DFT results

When Pnma ScAlO3(001) on Fm-3m PbS(110) is calculated with r2SCAN+rVV10 with HSE06 band edges, the valence band discontinuity ΔEv (positive if higher in the film) is -2.56 eV and the conduction band discontinuity ΔEc (positive if higher in the film) is 3.53 eV.
When TbVO₄(100) with an AgCd₂GaS₄(100) overlayer is calculated with r2SCAN+rVV10 with HSE06 band edges (remark: 4f levels left out), the valence band discontinuity ΔEv (positive if higher in the film) is 2.23 eV and the conduction band discontinuity ΔEc (positive if higher in the film) is 0.000801 eV.